Simulation summary

Chevrel-phase AgMo6Se8 by PBEsol+DMFT at 600 K with a fixed double counting => magnetic ions' share of the states at the poorer edge of the gap by DMFT, taken as 0 if there is no gap or a wide band sets it 0.00 %